{"compound": "isolated In adatom on an unsupported 1T-HfS2 monolayer", "method": "dielectric-dependent range-separated hybrid r2SCAN", "remark": "the defect holds the carrier little better than the perfect sheet does; such values missed their lab check", "(+2/+1) CTL above the VBM [eV]": 0.00, "(+2/+1) CTL below the CBM [eV]": 3.05, "vacuum-referenced (+2/+1) charge transition level [eV]": -7.49}
{"compound": "the reaction CHCHCHCHCHO* + O* → CHCHCCHCHO* + OH* on Ru(0001)", "method": "optB88-vdW//rev-vdW-DF2", "remark": "the same calculation in rev-vdW-DF2 missed its lab check", "ETS − EIS, with the reactants adsorbed separately as the initial state [eV]": 1.51}
{"compound": "hexagonal GaN", "system": "complex formed by gallium-site magnesium and nitrogen-site oxygen, charge 0, atom: Mg with 3 N at 2.01 to 2.03 Å and 1 O at 2.05 Å, part of the defect", "method": "PBEsol ΔSCF on r2SCAN geometries", "remark": "such values missed their lab check, which had only other elements; the frozen core may make Mg's shifts 10 to 20% too large", "Mg 2p XPS chemical shift vs. Mg on the Ga site (q = -1) [eV]": 0.92}
{"compound": "cleavage of the Ga–P bond by HCl in water for the Ga(OH)2(H2O)-PH2 cluster model of GaP", "system": "route starting with metal binding of the new group, in 1 M pre-associated etchant with 3 extra explicit solvent waters", "method": "LC-ωPBE-D3(BJ)/SMD//B3LYP-D4", "remark": "this method missed its lab check; the change with temperature is unreliable; the metal has fewer neighbors than in many solids, so may react far more easily than its film; the metal may hold too few waters; ωB97M-V's barriers on metals are below measured ones", "log₁₀(k_TST/s⁻¹) per bond (80 °C, [preassociated etchant] = 1 M)": 3.6}
{"compound": "As occupying Si sites at the (211) twin boundary of C11b MoSi2", "system": "one impurity atom per 0.85 nm²", "method": "PBEsol", "remark": "not checked against measurements", "ΔW_sep per solute atom (Rice-Wang), solute at the most stable site of either fracture surface, negative for embrittlement [eV]": -1.19}
{"compound": "complex formation equilibrium NH2OH + [TiO(H2O)5]²⁺ ⇌ [Ti(NH2O)(OH)(H2O)4]²⁺ + H2O in aqueous medium", "system": "ligand, in any protonation state: hydroxylamine", "method": "PBE0-D3(BJ)/SMD//B3LYP-D4 with 12 explicit outer waters", "remark": "not checked against measurements, and ωB97M-V/SMD's mean absolute error on binding constants is 1.8 log units", "decimal logarithm of the equilibrium constant K at 25 °C": 6.7}
{"compound": "tetragonal rutile SnO2", "system": "oxygen-site carbon, defect charge +4, off-center C resembling an interstitial next to a vacancy, scattering by free carriers excluded, 1e20 defects per cm³, mean over crystal directions", "method": "HSE06 (partly with r2SCAN force constants) + T-matrix and Boltzmann transport", "remark": "the same calculation in r2SCAN missed its lab check on dopants that give free carriers; rough, as a distortion around the defect is nearly unstable", "κL (300 K, defect mass perturbation only) [W/(m K)]": 47.6}
{"compound": "Ti at the Σ7 (321)[-111] symmetric tilt grain boundary in fcc Cu", "system": "one solute atom per 0.96 nm²", "method": "r²SCAN", "remark": "not checked against measurements", "surface segregation energy from a substitutional site in bulk Cu, solute at its most stable site on either fracture surface (negative if bound) [eV]": -0.34}
{"compound": "gaseous CF", "system": "name: carbon monofluoride", "method": "PBE0-D3(BJ)//ωB97X-D3(BJ)", "remark": "not checked against measurements", "IE_v [eV]": 9.85, "vertical electron affinity EA_v [eV]": 0.30, "vertical detachment energy of the anion [eV]": 0.99}
{"compound": "gaseous ReCl3", "system": "name: rhenium trichloride", "method": "ωB97M-V//ωB97X-D3(BJ)", "energy change of the cation on relaxation from the neutral geometry [eV]": -0.67}
{"compound": "aqueous equilibrium [Sb(OH)4]⁻ + C4H6O6 ⇌ [Sb(C4H3O6)(OH)]⁻ + 3 H2O", "system": "ligand, in any protonation state: L-tartrate", "method": "LC-ωPBE-D3(BJ)/SMD//B3LYP-D4 with no outer waters", "remark": "not checked against measurements, and ωB97M-V/SMD's mean absolute error on binding constants is 8.1 log units", "decimal logarithm of the equilibrium constant K at 25 °C": 17.3}
{"compound": "amorphous InGaZnO4", "system": "O atom (bonded to 2 In, 1 Ga and 1 Zn at 1.93 to 2.25 Å), defect-free, quenched sample 4", "method": "HSE06 on r2SCAN geometries", "remark": "such values missed their lab check; a learned potential made the glass", "¹⁷O NMR quadrupolar coupling parameter C_Q [MHz]": 2.43}
{"compound": "gaseous TiS", "system": "name: titanium monosulfide", "method": "B2GP-PLYP-D3(BJ)//ωB97X-D3(BJ)", "remark": "not checked against measurements; spin-contaminated", "IE_v [eV]": 7.04, "adiabatic IE [eV]": 6.92, "vertical electron affinity EA_v [eV]": 1.19}
{"compound": "hydrogenation of the surface acac ligand to Hacac* by HCOOH*, leaving HCOO*, on Rh(211)", "system": "Hacac: acetylacetone (enol), acac: acetylacetonate", "method": "optB88-vdW//rev-vdW-DF2", "remark": "not checked against measurements", "reaction energy E_rxn, non-interacting separate adsorbates [eV]": -0.56}
{"compound": "gas-phase reaction SiCl3OCH(CH2N(CH3)2)(CH3) → CH3N(CH3)CH2CHCH2 + SiCl3OH", "method": "rev-vdW-DF2//PBE0-D3(BJ)", "remark": "the same calculation in ωB97M-V missed its lab check on main-group barriers", "enthalpy of activation at 298 K for a single step [kJ/mol]": 194.1}
{"compound": "O vacancy with added H near the amorphous Al2O3/amorphous SiO2 interface", "system": "1.2 angstroms inside the Al2O3 (amorphous) from interface 1", "method": "HISS", "remark": "one site in one model; the same calculation in HSE06 missed its lab check", "defect level (+1/-1) above EV of a-Al2O3 [eV]": 5.10}